DFT results

formula & symmetry & system & method & result \\
\hline
BaTeO3 & R3m & - & r²SCAN & theoretical density 5.92 g cm⁻³; atomization energy per atom 4.55 eV atom⁻¹ \\
NaYCu2O4 & P4/mmm & - & r²SCAN & theoretical density 5.47 g cm⁻³; energy relative to the most stable decomposition products 21 meV/atom; atomization energy per atom 4.93 eV atom⁻¹ \\
SrNpN3 & I4/mcm & no spin & r²SCAN & theoretical density 8.14 g cm⁻³; atomization energy per atom 5.26 eV atom⁻¹ \\
BiORh & P4/nmm & - & GGA-PBE & theoretical density 10.46 g cm⁻³; energy relative to the most stable decomposition products 471 meV/atom; atomization energy per atom 4.02 eV atom⁻¹; DOS at the Fermi level 0.75 per eV per atom \\
BiH2S6Ta3 & C2/m & non-spin-polarized & optB86b-vdW & theoretical density 7.28 g cm⁻³; DOS at the Fermi level 0.05 per eV per atom \\
CdGeLi2O4 & I-42m & - & r²SCAN & theoretical density 4.80 g cm⁻³; energy relative to the most stable decomposition products 12 meV/atom; atomization energy per atom 4.36 eV atom⁻¹ \\
Be3O4Sr & P-62c & - & r²SCAN & theoretical density 3.65 g cm⁻³; energy relative to the most stable decomposition products -10 meV/atom; atomization energy per atom 6.06 eV atom⁻¹ \\
P2PaPd2Sr & P-3m1 & - & r²SCAN & theoretical density 8.01 g cm⁻³; atomization energy per atom 5.01 eV atom⁻¹; DOS at the Fermi level 0.163 per eV per atom \\
CuZr2 & I4/mcm & - & r²SCAN & theoretical density 7.16 g cm⁻³; DOS at the Fermi level 1.253 per eV per atom \\
Cd(SeCN)2 & P21/c & - & r²SCAN & theoretical density 3.64 g cm⁻³; energy relative to the most stable decomposition products 398 meV/atom; atomization energy per atom 4.24 eV atom⁻¹ \\
CLuRu3 & Pm-3m & - & r²SCAN & theoretical density 11.76 g cm⁻³; energy relative to the most stable decomposition products -35 meV/atom; atomization energy per atom 6.45 eV atom⁻¹; DOS at the Fermi level 0.46 per eV per atom \\
Na5Ir2HF12 & P1 & - & r²SCAN & theoretical density 4.74 g cm⁻³; energy relative to the most stable decomposition products 63 meV/atom; atomization energy per atom 3.92 eV atom⁻¹ \\